Q: What does MS0 give for Rb$_2$GeBr$_4$ in I4/mmm?
A: The E$_f$ is -1.4 eV atom⁻¹.

Task: estimate the PBEsol result for CdMg3Zn4Se8 in P3m1.
Answer: V/N 24 Å^3/atom

Task: estimate the rMS-RPBEl result for TlIn$_2$RbSe$_4$ in P$\bar{6}$m2.
Answer: E$_f$ -0.6 eV atom⁻¹

Task: estimate the PBEsol result for RuFe2ZnC in P4/mmm.
Answer: second-order elastic constant C$_{13}$ 113.4 GPa, second-order elastic constant C$_{33}$ 534.2 GPa, second-order elastic constant C$_{44}$ 88.04 GPa, largest single-site spin moment (m$_{max}$) 1.877 μB, magnetocrystalline anisotropy energy (positive for an easy axis) 0.239 meV/atom and magneto-crystalline anisotropy energy (MAE) per volume (positive values favour an easy axis) 3.407 MJ/m³

Q: What does r²SCAN+rVV10 give for PbGe$_2$Cl$_6$ in C2/m?
A: The unit-cell edge length a is 12.96 Å, the cell parameter along the b axis is 7.757 Å, the c is 5.890 Å, the ρ is 3.349 g cm⁻³, the average nearest-neighbor distance is 2.402 Å and the cell angle beta (conventional cell) is 108.9 degrees.

Q: What does PBEsol+SOC give for NiMnCoFe$_3$ in P4mm (-0.8% biaxial strain parallel to (001))?
A: The D(E) averaged from about 0.2 eV below to about 0.2 eV above E$_F$ is 1.363 states/eV per atom, the largest single-site spin moment (m$_{max}$) is 2.698 μB and the maximum on-site orbital magnetic moment (absolute value) is 0.067 μB.

Q: What does PBEsol give for UPd2Al3 in P6/mmm (remark: not the ground state)?
A: The V/N is 17 Å^3/atom.

Task: estimate the WC+SOC result for PdAu in Pm-3m.
Answer: D(E) averaged from about 0.2 eV below to about 0.2 eV above E$_F$ 0.774 states/eV per atom and mean Fermi velocity ⟨v$_F$⟩ 4.110 10⁵ m/s

In experiments on unstrained TiCaO3 (orthorhombic perovskite, Pnma), the smallest direct gap is 3.5 eV (Gamma-Gamma, approximate).
Q: What does mBJ give for tetragonal TiCaO$_3$ perovskite (-1.5% biaxial strain parallel to (001))?
A: The theoretical E$_g$^dir is 3.395 eV.

Task: estimate the HSE06 result for Hg$_2$GeSiAs$_4$ in I$\bar{4}$2m (keeping the Hg$_2$SnSiAs$_4$ lattice).
Answer: theoretical bandgap 0.0 eV

Q: What does r2SCAN give for ScRhPb in Pnma?
A: The ρ is 9.654 g cm⁻³, the average nearest-neighbor distance is 2.722 Å, the unit-cell edge length a is 6.891 Å, the cell parameter along the b axis is 4.456 Å, the c is 7.956 Å and the ⟨d⟩ from the Pb site to its 4 NNs is 2.751 Å.

Task: estimate the PBEsol result for MgZnLa2Sn2 in Immm.
Answer: Debye temperature from elastic constants 257.8 K

Task: estimate the LDA result for Bi$_2$Sc$_2$TeSe in P4mm (+2% biaxial strain parallel to (100)).
Answer: D(E) averaged from about 0.2 eV below to about 0.2 eV above E$_F$ 0.159 states/eV per atom

Q: What does MS-PBEl give for GaBiAg$_2$Se$_4$ in P1 (Cm ordering)?
A: The D(E) averaged from about 0.4 eV below to about 0.4 eV above E$_F$ is 0.204 states/eV per atom.

Q: What does PBEsol give for MnV$_2$Ti in Fm$\bar{3}$m?
A: The K$_0$ is 197 GPa.

Task: estimate the r2SCAN result for La$_2$AsPO$_8$ in I$\bar{4}$ (+2% [100] uniaxial strain).
Answer: energy relative to the unstrained structure 1.620 meV/atom and longitudinal stress in uniaxial tension (+) or compression (−) 2.057 GPa